[r2SCAN] pristine TiN(100), one impact of a neutral 5 eV F atom, impacting along the normal, in-plane distances 1.08 Å from the uppermost N and 1.12 Å from Ti 0.2 Å below the top, at 0 K, when the force on the projectile peaks (remark: not checked against measurements; one trajectory, not a mean): potential energy relative to the slab at rest and the projectile at infinity = 1.96 eV
[r2SCAN] bare m-HfO2(-111) surface, one impact of a neutral 50 eV Xe atom, along the surface normal, aiming point 0.1 Å from the uppermost Hf atom, trajectory missing O at the top by 1.69 Å and Hf 0.9 Å below the top by 0.10 Å, 0 K slab, at the instant of maximum force on the projectile (remark: not checked against measurements; one trajectory, not a mean): potential energy relative to the slab at rest and the projectile at infinity = 31.43 eV
[r2SCAN+rVV10 on r2SCAN geometries] Si(100)-(2×1), with one H on each dimer atom, one impact of a neutral 25 eV H atom, incident along the normal, aimed at a point 0.1 Å from the highest Si atom, on a line that passes 0.58 Å from H 1.4 Å above the top and 0.10 Å from Si at the top, slab at 0 K, at the moment of the greatest force on the projectile (remark: not checked against measurements; the pseudopotentials make the closest collision's repulsion too low; one trajectory, not a mean): potential energy relative to the slab at rest and the projectile at infinity = 20.71 eV
[PBEsol on r2SCAN geometries] p(2×2) buckled-dimer model of the bare Si0.5Ge0.5(100) surface, one impact of a neutral 5 eV H atom, incident along the normal, aimed at a point 0.1 Å from the highest Si atom, on a line that passes 0.10 Å from Si 0.9 Å below the top and 1.97 Å from Ge 3.1 Å below the top, slab at 0 K, at the moment of the greatest force on the projectile (remark: not checked against measurements; one trajectory, not a mean): potential energy relative to the slab at rest and the projectile at infinity = 4.72 eV
[PBEsol on r2SCAN geometries] rearranged form of amorphous Al2O3 with F, one impact of a neutral 25 eV H atom, incident along the normal, on a line that passes 1.32 Å from F 0.7 Å above the top and 1.45 Å from Al 0.5 Å below the top, slab at 0 K, at the moment of the greatest force on the projectile (remark: not checked against measurements; one trajectory, not a mean; a learned potential made the glass): potential energy relative to the slab at rest and the projectile at infinity = 12.24 eV
[RPBE on r2SCAN geometries] monolayer of WS2, one impact of a neutral 25 eV Ar atom, incident along the normal, on a line that passes 1.08 Å from S at the top and 1.12 Å from W 1.6 Å below the top, slab at 0 K, at the moment of the greatest force on the projectile (remark: not checked against measurements; one trajectory, not a mean): potential energy relative to the slab at rest and the projectile at infinity = 11.24 eV
[r2SCAN+rVV10 on r2SCAN geometries] reconstructed F-terminated amorphous SiO2, one impact of a neutral 50 eV Ar atom, incident along the surface normal, aim point 0.1 Å from the topmost Si, trajectory 0.89 Å from F (0.8 Å above the top) and 0.10 Å from Si (0.4 Å below the top), T = 0 K, at peak force on the projectile (remark: not checked against measurements; one trajectory, not a mean; a learned potential made the glass): potential energy relative to the slab at rest and the projectile at infinity = 15.58 eV
[RPBE on r2SCAN geometries] single WSe2 sheet, one impact of a neutral 25 eV Ar atom, incident along the normal, aimed at a point 0.1 Å from the highest W atom, on a line that passes 1.84 Å from Se at the top and 1.87 Å from Se at the top, slab at 0 K, at the moment of the greatest force on the projectile (remark: not checked against measurements; one trajectory, not a mean): potential energy relative to the slab at rest and the projectile at infinity = 17.77 eV
[PBEsol on r2SCAN geometries] half-monolayer O on Mo(110), (2×1) structure with O in threefold-coordinated hollow sites, one impact of a neutral 50 eV Ar atom, incident at 75° from the normal, on a line that passes 1.74 Å from O 1.1 Å above the top and 1.92 Å from O 1.1 Å above the top, slab at 0 K, at the moment of the greatest force on the projectile (remark: not checked against measurements; one trajectory, not a mean): potential energy relative to the slab at rest and the projectile at infinity = 6.79 eV
[RPBE on r2SCAN geometries] substrate-free single-layer h-BN, one impact of a neutral 5 eV O atom, incident along the normal, on a line that passes 0.71 Å from B at the top and 0.73 Å from N at the top, slab at 0 K, at the moment of the greatest force on the projectile (remark: not checked against measurements; one trajectory, not a mean): potential energy relative to the slab at rest and the projectile at infinity = 2.30 eV
[RPBE on r2SCAN geometries] bare MgO(100), one impact of a neutral 25 eV Ar atom, incident along the normal, on a line that passes 1.09 Å from O at the top and 1.11 Å from Mg at the top, slab at 0 K, at the moment of the greatest force on the projectile (remark: not checked against measurements; one trajectory, not a mean): potential energy relative to the slab at rest and the projectile at infinity = 12.13 eV
[PBEsol on r2SCAN geometries] Si3N4(0001) (β phase, NH2 coverage: 6.0 nm⁻², NH coverage: 6.0 nm⁻²), one impact of a neutral 50 eV Ar atom, incident along the normal, on a line that passes 1.55 Å from H 0.1 Å above the top and 0.40 Å from H 0.8 Å below the top, slab at 0 K, at the moment of the greatest force on the projectile (remark: not checked against measurements; one trajectory, not a mean): potential energy relative to the slab at rest and the projectile at infinity = 14.26 eV
[RPBE on r2SCAN geometries] Cu(111) without adsorbates, one impact of a neutral 75 eV Ar atom, incidence angle 0° from the normal, aiming point displaced 0.1 Å from the centre of the widest gap between the outermost atoms, closest approach of the incident line 1.36 Å to one topmost Cu and 1.47 Å to another, substrate temperature 0 K, at the moment of largest force on the projectile (remark: not checked against measurements; one trajectory, not a mean): potential energy relative to the slab at rest and the projectile at infinity = 39.93 eV
[r2SCAN] free sheet of graphene, one impact of a neutral 25 eV Cl atom, normal incidence, aim line 1.10 Å off one topmost C and 1.11 Å off a second topmost C, 0 K, frame of greatest force on the projectile (remark: not checked against measurements; one trajectory, not a mean): potential energy relative to the slab at rest and the projectile at infinity = 13.77 eV